1. Co2NiIn3 [P4/mmm]: TM net moment 0.25 μB/atom
2. SrAg2Te2 [I4/mmm]: MACE-MPA-0 (machine-learned potential) bulk modulus 38 GPa
3. FeCoNi2 [I4/mmm], -2.4% biaxial strain in the (001) plane: DFT (PBEsol) density of states within about 0.2 eV of the Fermi level 0.606 states/eV per atom, mean Fermi velocity 3.719 10⁵ m/s, spin polarisation near the Fermi level -45.49 %, largest spin moment on one atom 2.649 μB, energy relative to the unstrained cell 15.72 meV/atom, mean in-plane stress, positive in tension -10.06 GPa
4. CoIn2SiO6 [R3]: r2SCAN meta-GGA density 6.493 g/cm³, mean distance to the nearest neighbour 1.892 Å, lattice constant a 5.192 Å, lattice constant c 13.56 Å, mean distance from the Si site to its 6 nearest neighbours 1.817 Å
5. CH4As2O [P-421m], at a pressure of 3 GPa: optB88-vdW hole mass (harmonic mean over directions) 1.214 m_e
6. Cu4Ge2TeSSe4 [Cm], under biaxial strain of -3% in the (010) plane: HSE12 calculated smallest direct gap 1.343 eV
7. KTlZn2P2 [P-3m1], constrained to the RbTlZn2P2 lattice: PET-OMat-S (machine-learned potential) bulk modulus 33 GPa
8. YMoN3 [Ama2]: r2SCAN meta-GGA calculated band gap 1.27 eV
9. Y2TiNiSi2 [P-4m2]: PBEsol+DMFT calculated band gap 0.00 eV
10. Rh2NiCu2Al5 [Cm]: DFT (PBEsol) calculated band gap 0.00 eV
11. Ru2RhNi2Pt5 [R-3m]: r2SCAN meta-GGA volume 14.2 Å³/atom
12. Hf2FeCu [P4/mmm]: r2SCAN-L calculated band gap 0.00 eV
13. Hg2SiSe4 [I-42m]: DFT (PBEsol) mean electron mass 0.11 m_e
14. Cu9AuSn2 [P4/mmm]: r2SCAN meta-GGA volume 13.7 Å³/atom
15. YNi4B [P6/mmm], at a pressure of 2.5 GPa: DFT-LDA density of states within about 0.4 eV of the Fermi level 0.567 states/eV per atom
16. MgHgS2 [P21/m]: DFT-LDA mean electron mass 0.20 m_e
17. Nb5Pd [Cmmm]: r2SCAN meta-GGA volume 17.4 Å³/atom
18. La2Cu2S5 [P42/m]: DFT (PBEsol) (remark: without LO-TO splitting) top optical phonon 325 cm-1
19. Sr4In2Au6Sn3Ge5 [Fmm2]: HSE06 hybrid DFT volume 23.5 Å³/atom
20. Ge3Si6C5 [R3m]: r2SCAN+rVV10 lattice constant a 2.931 Å, lattice constant c 72.53 Å, density 4.123 g/cm³, mean distance to the nearest neighbour 1.986 Å, shortest distance from C to its first shell of neighbours 1.519 Å, longest distance from C to its first shell of neighbours 1.944 Å
21. HfMo2Se8 [P-3m1]: HSE06+D3 mean electron mass 0.63 m_e
22. AlGa2N3 [Cmc21], on the lattice of AlIn2N3: DFT (PBEsol) (remark: without LO-TO splitting) top optical phonon 551 cm-1
23. C4H12Br4CuN2 [C2/c], at a pressure of 9 GPa: SevenNet-0+D3(BJ) (machine-learned potential) (remark: doubtful: it relaxed to a cell whose proportions differ from the given one's by over 8%) volume 9.0 Å³/atom
24. ScCu2Co [P4/mmm], constrained to the ScIr2Co lattice: r2SCAN meta-GGA net moment 0.09 μB/atom
25. C4H8N2S2 [C2/c], at 6 GPa: r2SCAN+D3(BJ) hole mass (harmonic mean over directions) 2.214 m_e
26. Mg4SnSiO8 [P3m1]: PET-OMAD-S (machine-learned potential) volume 11.3 Å³/atom
27. Na2ScPSe2S2 [P2/m]: optPBE-vdW volume 21.5 Å³/atom
28. CsMnC3N3 [Fm-3m], -2.25% uniaxial strain parallel to [111]: HSE06 hybrid DFT largest spin moment on one atom 1.800 μB
29. Rh4NiSi2 [R-3m]: vdW-DF3-opt1 volume 13.3 Å³/atom
30. La2AsN [P4/mmm], +2.4% uniaxial strain parallel to [110]: HSEsol (remark: doubtful: the gap is so narrow that the bands may be crossed or inverted) calculated smallest direct gap 0.090 eV
31. TiOsFeAl [F-43m], +1.2% biaxial strain in the (001) plane: OFR2 volume 13.3 Å³/atom
32. Hf2TaVS8 [P3m1], constrained to the Hf2TaZrS8 lattice: r2SCAN+rVV10 mean distance to the nearest neighbour 2.502 Å, mean distance from the V site to its 6 nearest neighbours 2.440 Å